Within r²SCAN with independent particles and HSE06's gap, at 589 nm, Sr4Al6O12Te sodalite is found to have a birefringence at 589 nm (if below the direct band gap) of 0.000 and a sub-direct-gap refractive index n(589 nm) of 1.77. Mg2ZnBN3 [P63/mmc] was studied in r²SCAN+rVV10 with independent particles and HSE06's gap, at 589 nm, where its birefringence at 589 nm (if below the direct band gap) equals 0.147 and its sub-direct-gap refractive index n(589 nm) equals 2.26.